r2SCAN on r2SCAN+rVV10 geometries predicts that one N2 molecule in SiO2 (amorphous) (in the ring of 7 Si and 7 O forming one cell's limiting constriction, whose centre lies 2.23 Å from the nearest atom of the undistorted network, shortest contact 2.54 Å for N···O) (remark: not checked against measurements; a learned potential made the glass) has a barrier to permeation (highest point of the easiest path through the glass, relative to the free gas) of 1.06 eV and a barrier to diffusion (highest point of the easiest path through the glass, relative to the lowest site) of 1.08 eV.

r2SCAN on r2SCAN+rVV10 geometries gives one N2 molecule in carbon-doped oxide (SiCOH) with two CH3 for every three Si (amorphous Si27C18O45H54 model) (at the bottleneck of one simulation cell, centered 1.83 Å from the nearest atom of the unperturbed glass, shortest guest–host contact N···H 2.52 Å) (remark: not checked against measurements; the glass is a bond-switching model; one of the path's saddles is unconfirmed, so the barrier may be too low; the top is approximate, as no saddle converged) a barrier to permeation (highest point of the easiest path through the glass, relative to the free gas) of 0.45 eV and a barrier to diffusion (highest point of the easiest path through the glass, relative to the lowest site) of 0.49 eV.